DFT results

| Compound | System | Method | Remark | Effective correlation energy U [eV] |
|---|---|---|---|---|
| N on O's site in amorphous InGaZnO4 (cooled at 3 K/ps) | at an O site originally bonded to Ga at 1.84 Å, In at 2.06 Å, In at 2.12 Å | DD-PBE0 | a learned potential made the glass; not checked against measurements, and a related check on crystals missed; a single hole may be bound too weakly; one site in one model | 0.32 |
| interstitial O in amorphous In-Ga-Zn-O with an In:Ga:Zn atomic ratio of 2:3:1 | at a site where it rests at charge 0 as a peroxide ion, with O bonded to In at 2.10 Å, In at 2.13 Å, and O bonded to Ga at 1.91 Å, In at 2.33 Å | HSE06 (relaxed in HSE06) | a learned potential made the glass; not checked against measurements, and a related check on crystals missed; one site in one model; a lower form of another sort isn't counted | -0.87 |